With r2SCAN, we obtain for Mg2PPd8 (P4/mmm, #123) an intraband plasma frequency of 4.51 eV, a Fermi-surface rms average of vF of 5.32 ×10⁵ m/s, a bulk resistivity × electron mean free path of 14.0 ×10⁻¹⁶ Ω m², a lowest Drude plasma frequency of 4.37 eV, a maximum plasma energy ħω_p of 4.57 eV and a ρ × λ (best axis) of 13.8 ×10⁻¹⁶ Ω m².